Sr2NI [R-3m]; GGA-PBEsol; formation energy per atom -1.26 eV atom⁻¹
Pd2CoFe [No. 216]; r2SCAN meta-GGA; formation energy per atom 0.02 eV atom⁻¹
Sn2W [No. 181]; MACE-MPA-0 (machine-learned potential); formation energy per atom 0.54 eV atom⁻¹
SiGe5P8 [No. 9]; GGA-PBEsol; formation energy per atom 0.12 eV atom⁻¹
Zn5HgS5Te [No. 156]; PW91 (remark: doubtful: it includes the strain energy of another functional's geometry); formation energy per atom -0.63 eV atom⁻¹
WTiNa2O6 [No. 123]; GGA-PBEsol; formation energy per atom -2.44 eV atom⁻¹
TaSi5C6 [No. 157]; GGA-PBE; formation energy per atom -0.05 eV atom⁻¹
ZnHgCd2Se4 [No. 8]; r2SCAN meta-GGA (remark: doubtful: it includes the strain energy of another functional's geometry); formation energy per atom -0.57 eV atom⁻¹
SnSi5C6 [P3m1]; GGA-PBE; formation energy per atom 0.00 eV atom⁻¹
CoCu [Pm-3m]; GGA-PBE; formation energy per atom 0.28 eV atom⁻¹
Pt2ZrSeTe5 [No. 156]; PBE+D3(BJ); formation energy per atom -0.61 eV atom⁻¹
Lu4S5O [No. 8]; r2SCAN meta-GGA (remark: doubtful: it includes the strain energy of another functional's geometry); formation energy per atom -2.49 eV atom⁻¹
SnBaPCl [No. 160]; PW91; formation energy per atom -1.30 eV atom⁻¹
MnFePdNi9 [P4mm]; PET-OMat-S (machine-learned potential); formation energy per atom -0.06 eV atom⁻¹
B5P3N2 [No. 160]; r2SCAN meta-GGA; formation energy per atom -0.32 eV atom⁻¹
BaCaSn2O6 [P4/mmm]; GGA-PBE; formation energy per atom -2.12 eV atom⁻¹
GaCuBaP2 [No. 119]; rev-vdW-DF2; formation energy per atom -0.61 eV atom⁻¹
Ni2GeO4 [Fd-3m]; PBE+U; formation energy per atom -1.68 eV atom⁻¹
Al4Te2SeS [P3m1]; r²SCAN+D3(BJ) (remark: doubtful: it includes the strain energy of another functional's geometry); formation energy per atom -0.61 eV atom⁻¹
AlAsO4 [No. 82]; MACE-MPA-0 (machine-learned potential); formation energy per atom -2.16 eV atom⁻¹; vs expt.: AlAsO4 (P3121): formation enthalpy -1431.1 kJ/mol, or -2.4721 eV/atom (298.15 K)
Zn2CdMg3O6 [No. 8]; PBEsol+D3(BJ) (remark: doubtful: it includes the strain energy of another functional's geometry); formation energy per atom -1.97 eV atom⁻¹
Ga2In3PAs4 [No. 160]; PET-OMat-S (machine-learned potential); formation energy per atom -0.25 eV atom⁻¹
Sb2S3 [No. 12]; MACE-MPA-0 (machine-learned potential) (remark: doubtful: it includes the strain energy of another functional's geometry); formation energy per atom -0.19 eV atom⁻¹; vs expt.: Sb2S3 (stibnite, Pnma): formation enthalpy -151.4 kJ/mol, or -0.3138 eV/atom (298.15 K)
Ti2SeS [No. 26]; WC (remark: doubtful: it includes the strain energy of another functional's geometry); formation energy per atom -1.36 eV atom⁻¹